{"formula": "fcc Rh bicrystal with an asymmetric 52.2° Σ75 boundary (3 -4 0)∥(2 -11 10) and interstitial C at the boundary", "case": "MLIP stability rank 128/141 (rank 1 most stable), solute coverage 0.92 atoms/nm²", "xc": "DFT-r2SCAN", "shortest carbon-rhodium distance [angstrom]": 1.85, "Bader charge q_B of the C impurity [e]": -0.42, "C solute Voronoi volume [Å^3]": 9.7}